Computed values

1. Au1 Hf1 (space group P4/nmm, no. 129): r²SCAN ΔHf -0.60 eV atom⁻¹
2. chalcopyrite CuAlSe₂: vdW-DF2 ΔHf -0.74 eV atom⁻¹